Computed values

| formula | case | method | remark | Se 3d5/2 binding energy (referenced to the Fermi level, calibrated to one measured line) [eV] |
|---|---|---|---|---|
| distorted, bare (100) slab of cubic TaN | Se atom (in HSe; bonded to H, and to 2 Ta of the surface) of reacted H2Se (split into HSe (on Ta) and H (on N)), at a coverage of 0.65/nm² | PBEsol ΔSCF on r2SCAN+rVV10 geometries | its lab check passed, but had no case like this; the thin slab distorts; the surface is metastable, as it has a lower form; the slab is probably too thin, so it may be 0.4 eV off; its calibration, in a metal, may not carry over; other products may be lower | 54.55 |